Calculated properties

single H-for-Co substitution 0.9 Å under the mixed Co–Si termination of CoSi(100), H in a side position in the vacancy, including vacancy formation by rev-vdW-DF2 => vertical position of H above the clean surface's outermost atoms 0.54 Å, off-center displacement of H 2.01 Å, distance from the hydrogen atom to its nearest cobalt neighbor 1.59 Å, distance from the hydrogen atom to its nearest silicon neighbor 1.72 Å, H Bader charge -0.42 e, maximum host-atom displacement 0.21 Å
amorphous In-Ga-Zn oxide (In:Ga:Zn = 3:2:1), In atom (with a share of the trapped electrons; neighbours O at 2.08, 2.13 and 2.18 Å; nearest metal In at 2.92 Å; 1.67 Å from the defect) at an O vacancy (charge 0; the missing O was bonded to 4 In; nearest metals In at 1.7 Å, In at 2.1 Å, In at 2.1 Å, In at 2.3 Å and Ga at 3.3 Å) by r2SCAN ΔSCF (remark: not checked against measurements; a learned potential made the glass) => In 3d core-level binding energy shift relative to the In average in the defect-free film -0.34 eV
F_O in amorphous In-Ga-Zn-O (In:Ga:Zn = 1:3:6), mean over 4 sites with 1 Ga + 2 Zn around the defect's anion by HSE06 (remark: a learned potential made the glass; not checked against measurements; a lower hop is often missed; one hop doesn't show how mobile it is) => lowest F hopping barrier, q = +1 1.48 eV
Mo(N(CH3)2)4/purge/N2H4/purge sequence for thermal ALD of Mo on Mo(111), doses: 10 Pa for 2 s then 100 Pa for 10 s, with 5 s purges by a mean-field microkinetic model on r2SCAN+rVV10//rev-vdW-DF2 (worse than guessing on published processes) (remark: this model missed its lab check; the model has no sink for the precursor's carbon, so any that stays limits growth; saturation is unsure, as dense layers rebuild the surface; no growth of Mo, with solid C favoured; that may be false, as this functional puts deposition too far uphill) => net growth per cycle (GPC) of Mo at 100 °C 0.00 atoms/nm², net growth per cycle (GPC) of Mo at 200 °C 0.00 atoms/nm², net growth per cycle (GPC) of Mo at 300 °C 0.089 atoms/nm²